Calculations on Mo_Mg-doped MgZnO$_{2}$ (Pmc21) at 12.5% site fraction, 2.6×10²¹ Mo/cm³ (ordered alloy, periodic array of neutral dopants, at the undoped r2SCAN lattice, site symmetry 1, no spin-orbit coupling) with r2SCAN meta-GGA (remark: not checked against measurements; the host is distorted throughout the cell; another form is close in energy, and other methods may prefer it) yield a mean position of the minority-spin Mo d resonance in the conduction band with respect to the valence band top of 4.68 eV, a minority-spin Mo d conduction-band level bottom above the VBM of 3.69 eV, a top of the minority-spin Mo d level in the conduction band above the valence band edge of 6.19 eV, an occupancy of the minority-spin Mo d level in the conduction band of 0.0 % and a share on Mo of the minority-spin Mo d level in the conduction band of 61 %.